Compound	Space group	Functional	Result
Ba₄Ag₃	R3̄m, no. 166	r²SCAN	Ba 5p orbital occupancy per atom 6.0; centroid of the occupied Ba 5p PDOS (EF = 0) -14.57 eV; Ag 4d orbital occupancy per atom 9.9; centroid of the occupied Ag 4d PDOS (EF = 0) -4.93 eV
Hf5Fe6Al	Immm	r²SCAN	Hf 5d orbital occupancy per atom 3.2; centroid of the occupied Hf 5d PDOS (EF = 0) -2.31 eV; Fe 3d orbital occupancy per atom 7.0; centroid of the occupied Fe 3d PDOS (EF = 0) -1.40 eV; Al 3p orbital occupancy per atom 2.4; centroid of the occupied Al 3p PDOS (EF = 0) -3.10 eV
AgPbPuCl₆	P4₂nm, no. 102	r2SCAN+U	Pu 5f orbital occupancy per atom 5.2; centre of gravity of the occupied Pu 5f states with respect to the top of the valence band -0.48 eV; Cl 3p orbital occupancy per atom 5.4; centre of gravity of the occupied Cl 3p states with respect to the top of the valence band -2.70 eV
Ti₂NiPtSn₂	Pm, no. 6	r²SCAN	Sn 5s orbital occupancy per atom 1.4; centre of gravity of the occupied Sn 5s states with respect to the top of the valence band -7.80 eV; Sn 5p orbital occupancy per atom 3.2; centre of gravity of the occupied Sn 5p states with respect to the top of the valence band -2.84 eV
Au4GeBi2	P21/m	r²SCAN	Bi 6s orbital occupancy per atom 1.9; centroid of the occupied Bi 6s PDOS (EF = 0) -11.00 eV; Bi 6p orbital occupancy per atom 3.1; centroid of the occupied Bi 6p PDOS (EF = 0) -3.22 eV
LaNi₂GaGe	P4/nmm, no. 129	r²SCAN	Ga 4s orbital occupancy per atom 1.2; centroid of the occupied Ga 4s PDOS (EF = 0) -6.39 eV; Ga 4p orbital occupancy per atom 2.3; centroid of the occupied Ga 4p PDOS (EF = 0) -2.93 eV; Ge 4s orbital occupancy per atom 1.4; centroid of the occupied Ge 4s PDOS (EF = 0) -8.97 eV
Rb2Pb2Te2Se	C2/m	r2SCAN+rVV10	Rb 4p orbital occupancy per atom 6.0; centre of gravity of the occupied Rb 4p states with respect to the top of the valence band -11.59 eV; Pb 6s orbital occupancy per atom 1.9; centre of gravity of the occupied Pb 6s states with respect to the top of the valence band -7.83 eV; Pb 6p orbital occupancy per atom 1.8; Te 5s orbital occupancy per atom 1.8
GeAs4Te7	P-3m1	r2SCAN+rVV10	Ge 4s orbital occupancy per atom 1.8; centre of gravity of the occupied Ge 4s states with respect to the top of the valence band -7.47 eV; Ge 4p orbital occupancy per atom 2.2; centre of gravity of the occupied Ge 4p states with respect to the top of the valence band -4.10 eV; As 4s orbital occupancy per atom 1.9; centre of gravity of the occupied As 4s states with respect to the top of the valence band -10.89 eV
RaY₂F₈	C2/m, no. 12	r²SCAN	Y 4d orbital occupancy per atom 0.9; centre of gravity of the occupied Y 4d states with respect to the top of the valence band -2.22 eV; F 2p orbital occupancy per atom 5.6; centre of gravity of the occupied F 2p states with respect to the top of the valence band -1.39 eV
CaIr₂Ga₉	P6/mmm, no. 191	r²SCAN	Ir 5d orbital occupancy per atom 8.0; centroid of the occupied Ir 5d PDOS (EF = 0) -4.02 eV; Ga 4s orbital occupancy per atom 1.1; centroid of the occupied Ga 4s PDOS (EF = 0) -6.97 eV; Ga 4p orbital occupancy per atom 2.1; centroid of the occupied Ga 4p PDOS (EF = 0) -4.20 eV
Y2Au3Al4Ge	P-4m2	r²SCAN	Ge 4s orbital occupancy per atom 1.3; centroid of the occupied Ge 4s PDOS (EF = 0) -9.00 eV; Ge 4p orbital occupancy per atom 3.0; centroid of the occupied Ge 4p PDOS (EF = 0) -4.04 eV
La₂Ni₄CuSn₃	P4̄m2, no. 115	r²SCAN	Cu 3d orbital occupancy per atom 9.7; centroid of the occupied Cu 3d PDOS (EF = 0) -2.67 eV; Sn 5s orbital occupancy per atom 1.4; centroid of the occupied Sn 5s PDOS (EF = 0) -7.75 eV; Sn 5p orbital occupancy per atom 3.0; centroid of the occupied Sn 5p PDOS (EF = 0) -2.77 eV
SrCaCuO₃	C2/m, no. 12	r2SCAN+U	Cu 3d orbital occupancy per atom 9.3; centre of gravity of the occupied Cu 3d states with respect to the top of the valence band -4.03 eV; O 2p orbital occupancy per atom 5.3; centre of gravity of the occupied O 2p states with respect to the top of the valence band -2.27 eV
La₃Mg₃PtIn₂	P6̄2m, no. 189	r²SCAN	In 5s orbital occupancy per atom 1.3; centroid of the occupied In 5s PDOS (EF = 0) -5.24 eV; In 5p orbital occupancy per atom 2.7; centroid of the occupied In 5p PDOS (EF = 0) -1.13 eV
BaAl₄O₇	C2/c, no. 15	r²SCAN	Ba 5p orbital occupancy per atom 5.9; centre of gravity of the occupied Ba 5p states with respect to the top of the valence band -10.58 eV; Al 3p orbital occupancy per atom 0.7; centre of gravity of the occupied Al 3p states with respect to the top of the valence band -3.70 eV; O 2p orbital occupancy per atom 5.3; centre of gravity of the occupied O 2p states with respect to the top of the valence band -2.71 eV
La₂Sc₂As₂O	I4/mmm, no. 139	r²SCAN	As 4s orbital occupancy per atom 1.5; centroid of the occupied As 4s PDOS (EF = 0) -11.26 eV; As 4p orbital occupancy per atom 3.8; centroid of the occupied As 4p PDOS (EF = 0) -3.32 eV; O 2p orbital occupancy per atom 4.9; centroid of the occupied O 2p PDOS (EF = 0) -6.50 eV